Simulation summary

compound	space group	case	functional	remark	result
TiN	Fm-3m	kink in the step along [010] on the (100) surface, unreconstructed, from the vicinal (13 -1 3) surface with kinks 6.3 Å apart and terraces 9.1 Å wide, mean of its two sorts of kink	LDA on rescaled PBEsol geometries	the same calculation in r2SCAN+rVV10 missed its lab check	kink formation energy 614 meV
W	Im-3m, #229	kink in the step along [1-11] on the (110) surface, from high-index vicinal planes (13 11 -4) and (11 7 -2), not reconstructed, terraces 9.3 and 8.7 Å across, interkink distances 9.1 and 7.3 Å, average over the step's two kink geometries	LDA on rescaled PBEsol geometries	the same calculation in r2SCAN+rVV10 missed its lab check	kink formation energy 456 meV; mean distance between thermal kinks (estimated at 25 °C for independent kinks) 7e+06 nm; mean distance between thermal kinks (estimated at 200 °C for independent kinks) 9800 nm; mean distance between thermal kinks (estimated at 400 °C for independent kinks) 350 nm